First-principles data

Within r2SCAN, TaRu₃ (I4/mmm, #139) is found to have a ρλ along the worst axis of 9.36 ×10⁻¹⁶ Ω m².
CsNpVI6 (P312) was studied in r2SCAN+U+rVV10, where its theoretical band gap equals 1.85 eV.
Ca₂Ag₄GaAl₃ (P4̄m2, #115) was studied in r2SCAN, where its mean Ca Bader volume equals 14.9 Å^3, its mean Ag Bader volume equals 28.4 Å^3, its mean Ga Bader volume equals 20.1 Å^3 and its mean Al Bader volume equals 14.3 Å^3.
MgMn₄O₈ (C2/m, #12) was studied in r2SCAN+U shifted to the HSE06 gap, where its refractive index nearly perpendicular to (100) at a wavelength of 589 nm equals 2.26, its refractive index at 10° from [001] at a wavelength of 589 nm equals 2.49 and its refractive index at 589 nm for light polarized along b equals 2.64.
Within r2SCAN, TaIrCu4 (F-43m) is found to have a K_0 of 234 GPa.
Within r2SCAN+rVV10, LaAuSe (P4/nmm, #129) is found to have a real part of the dielectric function at 633 nm of 4.4 and an imaginary permittivity ε″ at 633 nm of 4.4.
Within r2SCAN+rVV10, C₈H₁₂ClN₃O₃S (P2₁, #4) is found to have a N 2p orbital occupancy per atom of 3.4, a mean energy of the filled nitrogen 2p states measured from the valence band edge of -6.01 eV, a S 3p orbital occupancy per atom of 4.0, a mean energy of the filled sulfur 3p states measured from the valence band edge of -2.13 eV, a Cl 3p orbital occupancy per atom of 5.7 and a mean energy of the filled chlorine 3p states measured from the valence band edge of -0.97 eV.
Within r2SCAN, SrAuSn3 (I4mm) is found to have an E_form of -0.44 eV atom⁻¹.
Sc₆IrZn₃ (P2₁/m, #11) was studied in r2SCAN, where its theoretical band gap with SOC equals 0.00 eV.
In₅Ge (Cmmm, #65) was studied in r2SCAN, where its theoretical band gap equals 0.00 eV.
PbNp2O8 (C2/m) was studied in r2SCAN, where its electron density-of-states effective mass equals 20 m₀, its N_c at 300 K equals 2.3e+21 cm⁻³, its energy separation to the next conduction band equals 0.00 eV, its hole eff. mass equals 2.0 m₀, its m*_DOS,h equals 1.8 m₀ and its 300 K effective density of valence-band states N_V equals 5.9e+19 cm⁻³.
Within r2SCAN, NaTi2V3O12 (R-3c) is found to have an E_form of -2.79 eV atom⁻¹.